First-principles data

CuAlTi2O6 (R3, #146) (-2.25% biaxial strain in the (0001) plane, other dimensions held) was studied in DFT-r2SCAN (remark: doubtful), where its average electron effective mass equals 2.90 m0.

Within rev-vdW-DF2, MoAsI (P-6m2) is found to have a density of electronic states g(E) within roughly 0.2 eV on either side of the Fermi level of 0.961 states/eV per atom.

Within DFT-PBEsol, a two-dimensional (2D) nanosheet of ZrPtSe4 is found to have an electron affinity χ of 4.9 eV.

Zn5C2Te (P-62m, #189) (-3% biaxial strain in the (0001) plane, other dimensions held) was studied in MACE-MPA-0+D3(BJ) (machine-learned potential), where its lowest zone-centre optic mode frequency (negative when imaginary) equals 40.41 1/cm.